Computed values

formula & system & theory & remark & electronic free energy relative to its polar form with 10×10¹³ holes per cm² [meV per 8-atom cell] & electronic free energy relative to its polar form with 3×10¹³ holes per cm² [meV per 8-atom cell] & electronic free energy relative to its polar form with 1×10¹³ holes per cm² [meV per 8-atom cell] & electronic free energy relative to its polar form with no carriers [meV per 8-atom cell] & electronic free energy relative to its polar form with 1×10¹³ electrons per cm² [meV per 8-atom cell] & electronic free energy relative to its polar form with 3×10¹³ electrons per cm² [meV per 8-atom cell] \\
\hline
NbOI2-type monolayer of NbOCl2 at the transition state of uniform polarization reversal & doped by two symmetric gates, carriers at 300 K, atoms held fixed & LDA & not checked against measurements & 4.7 & 3.34 & 2.9 & 2.68 & 1.45 & -1.00 \\